First-principles data

Task: estimate the PBEsol result for Cu2TlAlOSe3 in P1.
Answer: bulk modulus B0 68 GPa